DFT results

formula & symmetry & system & functional & mean outward relaxation of the nearest neighbours around the defect [Å] & maximum host-atom displacement [Å] \\
\hline
InGaSb2 & P1 & neutral Ga-on-Sb antisite (next to 3 Ga and 1 In), 36-atom cell & r2SCAN & -0.189 & 0.223 \\
ordered In$_{0.5}$Al$_{0.5}$P$_{0.5}$As$_{0.5}$ & Pm & neutral In on the As site (site 2 of 3), periodic cell with 24 atoms & PBE & 0.149 & 0.230 \\
tetragonal SiS$_2$ & - & neutral S on the Si site, periodic cell with 24 atoms & PBE & 0.129 & 0.487 \\
ScTiN$_2$ & Pmmn & neutral N vacancy (next to 4 Sc and 2 Ti), periodic cell with 32 atoms & PBE & 0.078 & 0.110 \\